First-principles data

When ZrFe6SiGe5 [P-6m2] is calculated with LDA (remark: doubtful: it includes the strain energy of another functional's geometry), the energy of mixing ΔE_mix (reference states: ZrFe6Ge6 and ZrFe6Si6, both in space group P6/mmm) is -7.803 meV/atom.